Calculated properties

Crystal & Symmetry & Case & Functional & Remark & Result \\
\hline
non-defect O atom near the interface of a-InGa3Zn2O8 with an a-HfO2 overlayer & - & 1.4 Å into the amorphous InGa3Zn2O8 from interface 1, total charge +1, reaction: O-H → H on another O, sought towards the channel's middle & HSE06 & one path at one site in one model; not checked against measurements & forward energy barrier 0.13 eV \\
lithium–lutetium neutral-atom pair in isolation & - & lowest state found, head-on (180° c.m. scattering), c.m. energies & scalar-relativistic MP2 & not checked against measurements & r_min at 1 eV 2.089 angstrom; r_min at 3 eV 1.689 angstrom; r_min at 10 eV 1.303 angstrom; r_min at 30 eV 1.019 angstrom; r_min at 100 eV 0.737 angstrom; r_min at 300 eV 0.525 angstrom \\
W(110), with half a layer of O in threefold hollows (2×1) & - & etch step *W + *OH + HF(g) → *W-F + H2O(g) (HF turning OH into H2O; once the site has reacted with 1 HF), 1.13 nm² supercell & r2SCAN+rVV10 & not checked against measurements; a better way to the gas may need less & overall activation energy with desorption included, taken as the largest climb from any state to a later one 1.17 eV \\
periodic (100) heterostructure of rutile-structured TiO2 and SiO2 & - & 2 and 2 cation planes in turn, stress-free, space group Pmn21, the ideal rutile cell's axes, single domain at 0 K and fixed strain & LDA & the same calculation in r2SCAN+rVV10 missed its lab check; undoped rutile TiO2 comes out much too soft & secant permittivity along the layer normal between ±1 MV/cm 21.0; ΔP⊥ at an out-of-plane field of 1 MV/cm 1.77 μC/cm²; energy storage density at 1 MV/cm perpendicular to the layers 0.89 J/cm³ \\
AlNi & Pm-3m & C-C pair (C off-centre on a vacant Ni site), CsCl-type host, 108-site simulation cell, actual pair spacing 3.18 Å vs 2.86 Å between lattice sites, 1 host atom adjacent to both, each C neighboring 1 Ni and 4 Al & r2SCAN & not checked against measurements; the lone C has another site of nearly the same energy; may include binding to the vacancy beside C & binding energy (positive for attraction) 0.300 eV \\
3.12 cat.% Ge-doped tetragonal ZrO2 (P42/nmc) with 3.12% uncompensated O vacancies per O site & - & fully relaxed, single Zr31GeO62 SQS & LDA & not checked against measurements & computed band gap (counting any defect levels) 1.2 eV \\
wurtzite AlN with Y on 16.7% of the cation sites & - & (0001) film at -2% biaxial strain, one quasi-random Al40Y8N48 cell, single domain & r2SCAN & the same calculation in r2SCAN+rVV10 missed its lab check & clamped-film piezoelectric coefficient d33,f along the film normal 4.03 pm/V \\
a Si vacancy near the interface of SiO2 on Si(110) & - & 4.7 Å into the Si from interface 1, at a site bonded to 4 Si & HSE06 & one site in one model & net spin magnetic moment in charge state -1 1 μ_B; minimum Si–Si distance across the vacancy (q = -1) 2.70 angstrom; Hirshfeld spin moment of the Si atom carrying the most spin, charge state -1 0.25 μ_B \\
bilayer-stepped 4H-SiC(0001), otherwise H-saturated & - & reaction SiCl4(g) → SiCl3* + Cl* (dissociative adsorption) at two neighbouring atoms of a step's edge (bare C and bare C), 2.62 nm² supercell & ωB97M-V//r2SCAN+rVV10 & r2SCAN+rVV10 missed its lab check on barriers; a spin crossing wasn't calculated & Ea from the adsorbed state 1.37 eV; transition state energy with respect to the isolated reactants 0.92 eV; activation energy for the back reaction 2.62 eV; max(Ej − Ei) over all states i and later states j of the reaction path 1.37 eV \\
gas-phase ion-pair formation e⁻ + Al(NMe3) → Al⁻ + NMe3⁺ + e⁻ & - & - & B2GP-PLYP-D3(BJ)//ωB97X-D3(BJ) & not checked against measurements & thermochemical onset at 0 K 8.05 eV \\
surface reaction CH2C(O)CHC(C)O* + O* ⟶ CHC(O)CHC(C)O* + OH* on the Mo(111) slab & - & - & RPBE//rev-vdW-DF2 & not checked against measurements & energy of reaction with all species adsorbed separately 0.56 eV \\
a-In-Zn-O (In:Zn = 1:5) containing an H_i defect & - & per-site values, averaged & HISS & a learned potential made the glass; not checked against measurements & E_CBM − ε(+1/-1) (hydride only for q = -1) -0.62 eV \\
amorphous multicomponent oxide with In, Ga and Zn cations in a mole ratio of 1:4:1 & - & O atom (bonded to 1 In, 1 Ga and 2 Zn; 3.36 Å from the defect) at an O vacancy holding one H (charge -1; as H on metal; the missing O was bonded to 3 Ga; nearest metals Ga at 1.5 Å, Ga at 1.6 Å, Ga at 2.1 Å, Ga at 2.7 Å and Ga at 3.4 Å) & r2SCAN & not checked against measurements; a learned potential made the glass; metals trap two of the electrons, and in HSE06 such forms are almost never as stable as charge +1; without the cell's charged background, about 0.2 eV higher per unit of positive charge; with the core hole its sign may differ & initial-state ΔBE(O 1s) vs. the O mean in the defect-free film -0.47 eV; initial-state ΔBE(O 1s) vs. the same atom without the defect -0.33 eV \\
one Ag atom on free-standing graphene with a divacancy whose 4 rim atoms are replaced by N and O in turn & - & - & r2SCAN+rVV10 & not checked against measurements & out-of-plane migration barrier through the layer from the landing site 1.31 eV \\
free pair of neutral indium atoms & - & lowest-lying state found, measured from the free-atom dissociation limit & scalar-relativistic MP2 & not checked against measurements & pair interaction energy at an interatomic distance of 0.9 Å 426.2 eV; pair interaction energy at an interatomic distance of 1 Å 277.3 eV; pair interaction energy at an interatomic distance of 1.1 Å 181.8 eV; pair interaction energy at an interatomic distance of 1.2 Å 117.1 eV; pair interaction energy at an interatomic distance of 1.3 Å 74.94 eV; pair interaction energy at an interatomic distance of 1.4 Å 48.19 eV \\
vacuum-separated HfO2 (100) slab containing 6 cation planes and constructed from the non-centrosymmetric orthorhombic structure (space group Pca2_1) & - & polar axis c, 1×2 cell, bare, doped with 1 Al for Hf and 1 interstitial H per 51 Å² cell, dopants in the middle layers & one-shot HSE06 on r2SCAN+rVV10 orbitals and geometries & not checked against measurements; the doped film is only metastable; the k-mesh can miss a band edge & ionization energy of the surface with the higher vacuum level 8.45 eV; ionization energy of the surface with the lower vacuum level 8.36 eV; χ (face with higher E_vac) 2.89 eV; depth of the conduction band minimum below the lower of the two surface vacuum levels 2.80 eV; computed band gap (counting any surface states) 5.6 eV \\
perovskite SrTiO3 with 1 Ti replaced by Hf in a supercell of 4 formula units & - & pseudomorphic (001) film on SrMoO3, P1 phase, pseudocubic frame with a ≤ b & LDA & the same calculation in PBEsol on the r2SCAN+rVV10 structure missed its lab check; for one orientation of the dopants & ε∞ along a 5.56; bb component of the electronic dielectric tensor 5.58; optical-frequency dielectric constant for E ∥ c 5.56 \\
SiH3OC(CH3)(CHC(CH3)(O)) on CoSi2(111) terminated by silicon & - & - & rev-vdW-DF2 & this method missed its lab check; a lower, chelated state may have been missed & adsorption energy E_ads (negative = bound) -1.13 eV; formation energy with CH4(g), H2O(g), SiH4(g) and H2(g) as reference species 4.02 eV \\
amorphous InGaZnO4 of low density (5.24 g/cm³) & - & In atom (bonded to 5 O at 2.07 to 2.35 Å), defect-free, quenched sample 3 & HSE06 on r2SCAN geometries & such values missed their lab check, which had only other elements; a learned potential made the glass & QCC C_Q for In-115 -227 MHz \\
gas-phase electron-impact dissociative ionization GeOBr2 + e⁻ → GeOBr⁺ (rearranged) + Br + 2e⁻ & - & - & B2GP-PLYP-D3(BJ)//ωB97X-D3(BJ) & not checked against measurements & thermochemical onset at 0 K 11.70 eV \\
non-crystalline HfO2 with 6.7 surface OH groups per square nanometer & - & reaction O-H* + HfCl4 → O-HfCl3* + HCl at a full inhibitor layer of trimethoxy(phenyl)silane (bound by SiPh(OMe)3 + H* → SiC8H11O2* + CH4O; 2.5 per nm²), surface cell area 1.19 nm² & rev-vdW-DF2//r2SCAN+rVV10 & not checked against measurements; an unconfirmed saddle; one patch of a glass that a learned potential made; other bonds change too & TS energy relative to separated reactants 0.64 eV; activation barrier relative to the adsorbed state 1.37 eV; inhibitor-induced shift in transition-state energy (inhibited minus uninhibited surface, each at its best site) 1.95 eV \\
benzaldehyde adsorbed on α-cristobalite SiO2(101) with 2.4 OSiMe3 and 2.4 OH per nm² & - & coverage 0.61 per nm², intact & ωB97M-V//r2SCAN+rVV10 & not checked against measurements; distant slab atoms move, so it may depend on the cell's size; one of several forms of this termination; at best metastable, as a reacted form is lower in r2SCAN+rVV10 & adsorption energy (negative if bound) -0.84 eV \\
gaseous CHClBrI & - & name: bromochloroiodomethane & ωB97M-V//ωB97X-D3(BJ) & not checked against measurements; spin-contaminated & E(neutral) − E(anion) at the optimised anion geometry (weakly bound fragments) 3.36 eV \\
gas-phase reaction Al(C2H5)2Br → Al(C2H5) + CH3CH2Br & - & - & rev-vdW-DF2//PBE0-D3(BJ) & not checked against measurements & ΔrH(298 K) 295.2 kJ mol⁻¹ \\
CH2CHCCH adsorbed on Si-terminated IrSi(011) (axes b < a < c) & - & - & rev-vdW-DF2 & this method missed its lab check on binding energies & free energy of adsorption with harmonic vibrational contributions at 200 °C and 10 Pa -1.31 eV; free energy of adsorption with harmonic vibrational contributions at 300 °C and 10 Pa -0.99 eV; free energy of adsorption with harmonic vibrational contributions at 400 °C and 10 Pa -0.68 eV \\
MoO2Br2 + SiH2 → MoO2(SiH2Br)Br (insertion, gas phase) & - & - & ωB97X-D3(BJ) & - & d(Mo-Br) for the reacting bond of reactant 1 2.38 angstrom; Mayer bond order of the reacting Mo-Br bond in the first reactant 1.03; Hirshfeld partial charge on the Mo atom of the first reactant 0.83 e \\
Si(100)-(2×1):H with one H per dimer atom & - & SnCl4 adsorbed, surface cell area 1.18 nm² & r2SCAN+rVV10 & - & Δμ per cell on adsorption (positive for positive end outward) -0.06 e Å; zero-point energy correction to the adsorption energy 0.01 eV; harmonic-limit adsorption entropy at 250 °C, 1 bar -154 J/(mol K) \\
clean Si(001)-2×1, with its top layer of Ge & - & reaction As (second layer) + Ge (top layer) → As (top layer) + Ge (second layer) (direct exchange between the top two layers; the two bonded atoms swap places directly, with no adatom or vacancy to help), 2.36 nm² cell & HSE06-D3(BJ)//r2SCAN+rVV10 & not checked against measurements; its electronic state is in doubt & activation energy barrier (Ea) 1.69 eV; activation energy for the back reaction 2.18 eV \\
gas-phase dissociative ionization e⁻ + MeNHNH2 → CH3NHNH + H⁺ + 2 e⁻ & - & parent molecule: methylhydrazine & ωB97M-V//ωB97X-D3(BJ) & - & thermochemical onset at 0 K 16.83 eV \\
gas-phase protolysis Ir(acac)(CO)2 + HN(CH3)2 → Ir(N(CH3)2)(CO)2 + Hacac & - & Hacac: acetylacetone (enol), acac: acetylacetonate & transition-state theory with Eckart tunneling on PW6B95-D3(BJ)//ωB97X-D3(BJ) & the same calculation in ωB97M-V missed its lab check on rates; a lower saddle may exist & log10 of the high-pressure-limit rate constant (cm³ molecule⁻¹ s⁻¹) at 100 °C -28.6; log10 of the high-pressure-limit rate constant (cm³ molecule⁻¹ s⁻¹) at 200 °C -25.6; log10 of the high-pressure-limit rate constant (cm³ molecule⁻¹ s⁻¹) at 300 °C -23.7; log10 of the high-pressure-limit rate constant (cm³ molecule⁻¹ s⁻¹) at 400 °C -22.3 \\
CH3C(CH2)NCCHN(ads) → CH2C(CH2)NCCHN(ads) + H(ads) on Ni-terminated δ-Ni2Si(100) (axes b < a < c) & - & - & optB88-vdW//rev-vdW-DF2 & the same calculation in rev-vdW-DF2 missed its lab check & activation barrier relative to the adsorbed reactant 0.81 eV \\
isolated W adatom on Ru(0001) & - & - & PBEsol & the same calculation in r2SCAN+rVV10 missed its lab check on barriers & lowest-barrier direction's hop activation energy 0.640 eV \\